Simulation summary

1. MgHg₃Se₄ (P4̄3m): r2SCAN+rVV10 with HSE06 band edges p-type pinning energy E_pin(p) − E_VBM 0.05 eV, EC − EF at the n-type dopability limit -0.62 eV
2. KErO₂ (R3̄m): r2SCAN with HSE06 band edges (remark: only lower bounds) p-type pinning energy E_pin(p) − E_VBM 0.31 eV, EC − EF at the n-type dopability limit 1.23 eV
3. InGaAlSb₃ (Imm2): r2SCAN+rVV10 with HSE06 band edges p-type pinning energy E_pin(p) − E_VBM -0.73 eV, EC − EF at the n-type dopability limit -0.20 eV
4. Sr₆TiO₈ (Fm3̄m): r2SCAN with HSE06 band edges (remark: only lower bounds) p-type pinning energy E_pin(p) − E_VBM 1.49 eV, EC − EF at the n-type dopability limit 0.26 eV
5. AgMg₂GaTe₄ (I4̄2m): r2SCAN+rVV10 with HSE06 band edges p-type pinning energy E_pin(p) − E_VBM 0.53 eV, EC − EF at the n-type dopability limit 0.75 eV
6. Ag2MgSnS4 (P-42m): r2SCAN with HSE06 band edges p-type pinning energy E_pin(p) − E_VBM 0.32 eV, EC − EF at the n-type dopability limit 0.35 eV
7. Ba2Bi2O5 (P21/c): r2SCAN with HSE06 band edges p-type pinning energy E_pin(p) − E_VBM 0.85 eV, EC − EF at the n-type dopability limit 0.25 eV
8. alpha-neodymium metaborate: r2SCAN with HSE06 band edges (remark: only lower bounds) p-type pinning energy E_pin(p) − E_VBM 1.23 eV, EC − EF at the n-type dopability limit 2.33 eV
9. Ag₂HgGeTe₂S₂ (C2): r2SCAN+rVV10 with HSE06 band edges p-type pinning energy E_pin(p) − E_VBM 0.18 eV, EC − EF at the n-type dopability limit 0.10 eV
10. magnesium tin nitride (MgSnN₂) (I4̄2d): r2SCAN with HSE06 band edges p-type pinning energy E_pin(p) − E_VBM 1.29 eV, EC − EF at the n-type dopability limit -0.77 eV
11. scandium iodide (ScI₃) (R3̄): r2SCAN+rVV10 with HSE06 band edges (remark: only lower bounds) p-type pinning energy E_pin(p) − E_VBM 0.04 eV, EC − EF at the n-type dopability limit -0.70 eV
12. 2H-SiC (P63mc): r2SCAN with HSE06 band edges p-type pinning energy E_pin(p) − E_VBM -0.79 eV, EC − EF at the n-type dopability limit -1.14 eV